Simulation summary

Task: estimate the rev-vdW-DF2//r²SCAN+rVV10 result for trimethylaluminium adsorbed on a full inhibitor layer of butanethiol (bound by BuSH → C4H9S* + ½ H2; 5.7 per nm²), less one molecule per cell, on bare (0001) face of ruthenium (1.57 nm² cell) (remark: not checked against measurements).
Answer: molecular adsorption energy (negative if bound) -0.37 eV